DFT results

When gold substituting for zirconium in hafnium zirconate (HfZrO4) (P21, no. 4) (an ordered alloy) is calculated with DD-RSH-CAM (remark: spin-orbit coupling matters here, and is left out; less sure for a partly filled d or f shell), the (0/+) defect level above the top of the valence band is 1.74 eV, the (0/+) defect level below the bottom of the conduction band is 5.00 eV, the (-/0) defect level above the top of the valence band is 2.12 eV, the (-/0) defect level below the bottom of the conduction band is 4.62 eV, the (2-/-) defect level above the top of the valence band is 3.33 eV and the (2-/-) defect level below the bottom of the conduction band is 3.41 eV. We ran B3LYP-D4/C-PCM on the third transition state in the aqueous cleavage of the Si-Si bond of Si(SiH3)F2-SiH3 (a cluster model of silicon) by HF (6 further explicit waters, etchant at 1 mol/L, associative path; at this point: 2 H transfers) and found that its Si–Si distance to the leaving group is 4.095 Å and its unsigned wavenumber of the imaginary mode is 650 cm^-1. We ran B3LYP-D4/C-PCM on the first transition state in the aqueous cleavage of the Si-N bond of Si(NHSiH3)3-NH2 (a cluster model of silicon nitride) by water (helped by acetic acid) (3 further explicit waters, etchant at 1 mol/L, associative path; at this point: Si-O forms) and found that its length of the Si–N bond to the leaving group is 1.916 Å, its unsigned wavenumber of the imaginary mode is 71 cm^-1, its length of the forming Si–O bond is 2.242 Å and its ∠(forming bond, bond to LG) is 177 °. We ran RPBE//rev-vdW-DF2 on the surface reaction MoCl5* + SiCl3* ⟶ MoCl4* + SiCl4* on the Si-terminated tetragonal MoSi2(112) slab (remark: a lower path, on which other bonds change too, may exist; further bonds break past the saddle) and found that its activation barrier from reactants adsorbed at infinite separation is 1.76 eV. We ran HSE06 (partly with r2SCAN force constants) + T-matrix on titanium in an interstitial position in carbon (C) (Fd-3m, no. 227) (neutral) (remark: not checked against measurements; from a small supercell, whose images affect the defect strongly) and found that its frequency of resonant phonon scattering is 9.7 THz. When the reaction TiCpCl* → TiCl* + (Cp)* on Si-terminated C54-TiSi2(111) is calculated with rev-vdW-DF2 (remark: the saddle is mainly another motion than the bond's breaking), the TS Ti···C distance (bond cleavage) is 2.34 Å, the ν_imag of the transition state (magnitude, slab frozen) is 50 cm^-1, the Bader charge on the adsorbate in the transition state (net) is 0.25 e and the ΔE_ZPE‡ for the forward reaction is -0.07 eV. We ran optB88-vdW//rev-vdW-DF2 on the elementary step *SiI3OC(CH3)(CHC(CH3)(O)) → *SiI2OC(CH3)(CHC(CH3)(O)) + *I over Ru/Si-terminated RuSi(110) (CsCl type) (remark: the same calculation in rev-vdW-DF2 missed its lab check; a lower, chelated state may have been missed; it probably has a faster way to split) and found that its barrier height from the adsorbed reactant to the transition state is 0.20 eV. We ran transition-state theory on optB88-vdW//r2SCAN+rVV10 on H2 adsorbed on amorphous TiO2 with 4.1 OH per nm², carrying the product of O-H* + Ru(PhEt)(Et-chd) → O-Ru(PhEt)(Et-chd·H)* (1.46 nm² cell) (remark: not checked against measurements; one patch of a glass that a learned potential made; the precursor's own reaction is doubtful) and found that its Arrhenius activation energy Ea,des for desorption of the intact molecule, T = 250 °C is 0.04 eV, its log10[k_des,mol (s⁻¹)] at 150 °C is 12.1, its log10[k_des,mol (s⁻¹)] at 250 °C is 12.2, its log10[k_des,mol (s⁻¹)] at 350 °C is 12.3 and its log10[k_des,mol (s⁻¹)] at 450 °C is 12.3. We ran rev-vdW-DF2 on gaseous CuC5ClF6N2, the monomer of Cu3(C5ClF6N2)3 (C5ClF6N2 has SMILES FC(F)(F)c1n[n-]c(C(F)(F)F)c1Cl) (from the crystal with space group P-1, 2 formula units per primitive cell, an ordered model of a disordered crystal) and found that its permanent electric dipole moment (μ) is 6.82 D. When Ni substituting for Si at the metastable form of the coincidence interface of Si-terminated NiSi2(111) with N-terminated TiN(111) (one antisite atom per 0.88 nm², matched at 7:12 surface cells, rotated by 10.9°, TiN strained by -2.8% and -2.8%) is calculated with RPBE (remark: not checked against measurements; an idealized interface, with no sites tried inside the TiN; the clean interface may be only metastable), the segregation energy at the most stable site, relative to a substitutional site in bulk NiSi2 (negative = favorable segregation) is 0.31 eV. When an In atom (bonded to 6 O at 2.14 to 2.34 Å) in non-crystalline In-Ga oxide of metal composition In:Ga = 3:1 (defect-free, quenched sample 1) is calculated with r2SCAN with semicore states (remark: such values missed their lab check, which had only other elements; a learned potential made the glass), the ¹¹⁵In quadrupolar coupling constant C_Q is -144 MHz. We ran r2SCAN+rVV10 on single Ga atom on free-standing monolayer 1H-WS2 with a single W vacancy (where it lands) (remark: this method missed its lab check) and found that its normal distance to the central plane of the 2D layer is 0.00 Å.